Simulation summary

bare W(110), reaction C2H3O2* → C2H3O* + O* at a full inhibitor layer of acetic acid (bound by AcOH → C2H3O2* + ½ H2; 7.4 per nm²), 1.48 nm² cell
functional: transition-state theory on optB88-vdW//r²SCAN+rVV10
remark: r2SCAN+rVV10 missed its lab check on layers' densities and losses; faster ways of decomposing weren't searched; the loss may only thin the layer; the product can fall back, so it assumes a further step that takes 1 s; the products may lie far above their lowest places
log₁₀ of the net reaction rate per surface site (s⁻¹) at 150 °C, side reactions ignored: -23.3
log₁₀ of the net reaction rate per surface site (s⁻¹) at 250 °C, side reactions ignored: -18.8
log₁₀ of the net reaction rate per surface site (s⁻¹) at 350 °C, side reactions ignored: -15.8
log₁₀ of the net reaction rate per surface site (s⁻¹) at 450 °C, side reactions ignored: -13.6

amorphous InGaZnO4 of low density (5.53 g/cm³), In atom (bonded to 6 O; 3.75 Å from the defect) at interstitial H (charge -1; as H on metal; nearest metals In at 1.8 Å, In at 2.3 Å, Ga at 3.2 Å, Zn at 3.5 Å and Ga at 3.5 Å)
functional: r²SCAN
remark: not checked against measurements; a learned potential made the glass; usually not the lowest form at this charge; without the cell's charged background, about 0.2 eV higher per unit of positive charge; with the core hole its sign may differ
initial-state In 1s core-level binding energy shift relative to the In average in the defect-free film: -0.29 eV
initial-state In 1s core-level binding energy shift relative to the same atom in the defect-free structure: -0.20 eV

β-Ga2O3 (C2/m) with Sb on 8.33% of the Ga sites (3.2×10²¹ cm⁻³), periodic array of neutral dopants, site beside 6 O, at the undoped r2SCAN lattice, site symmetry m, no spin-orbit coupling
functional: r²SCAN
remark: not checked against measurements
mean energy of the Sb p level in the conduction band (above the valence band edge): 6.62 eV
bottom of the Sb p level in the conduction band (above the valence band edge): 5.50 eV
top of the Sb p level in the conduction band (above the valence band edge): 8.08 eV
filling of the Sb p level in the conduction band: 0.0 %
share on Sb of the Sb p level in the conduction band: 32 %

second TS on the Si-N cleavage pathway for the reaction between H2PO4⁻ and the silicon nitride model cluster Si(NH2)3-N(SiH3)2 (solvent: water), 3 further explicit waters, etchant at 1 mol/L, associative path; at this point: H transfer
functional: B3LYP-D4/C-PCM
Si–N distance to the leaving group: 1.974 Å
magnitude of the imaginary frequency ν‡: 1062 cm-1

Si, Ru_Si, charge-state-specific ground-state geometry
functional: HSE06
triply degenerate eigenvalue of the elastic dipole tensor (q = 0, > 0 for dilatation of the crystal): -1.8 eV

amorphous In-Zn mixed oxide with a molar In-to-Zn ratio of 1:1, O atom (neighbours In at 2.08 Å (which has 5 O), In at 2.11 Å (5 O), In at 2.28 Å (6 O), In at 2.49 Å (6 O)), pristine structure from quench run 1, 1 eV line broadening, absolute energy scale set by the measured peak of ZnO
functional: r²SCAN with half a core hole
remark: such values missed their lab check; a learned potential made the glass
oxygen K-edge XAS onset (0.25 Mb cross-section threshold): 531.01 eV
centroid energy of the O K-edge absorption spectrum between 528 and 548 eV: 538.21 eV
O K-edge XAS peak position (1st of 3 peaks): 532.8 eV
O K-edge XAS peak position (peak 2 of 3): 537.7 eV
hν at O K-edge XAS peak 3 of 3: 539.7 eV

clean RuAl(110), C atom (bonded to H, 2 C and Ru, and to Ru of the surface; one of 2 alike) of intact adsorbed (benzene)(1,3-cyclohexadiene)ruthenium, at a coverage of 1.00/nm²
functional: PBEsol ΔSCF on r²SCAN+rVV10 geometries
remark: its lab check passed, but had no case like this; partly dissociated, with a bond stretched by over 18%; at best metastable, as a reacted form is lower
C 1s binding energy (referenced to the Fermi level, calibrated to one measured line): 285.12 eV

iridium thermal ALD on the Ir(111) surface by alternating IrCl3 and (CH3)2NNH2 pulses, doses: 10 Pa for 2 s then 100 Pa for 10 s, with 5 s purges
functional: a mean-field microkinetic model on RPBE//rev-vdW-DF2 (worse than guessing on published processes)
remark: this model missed its lab check; unlimited, CVD-like growth from an endless supply of gas
net areal density of Ir atoms added per cycle at 200 °C: 0.37 atoms/nm²
net areal density of Ir atoms added per cycle at 400 °C: 920 atoms/nm²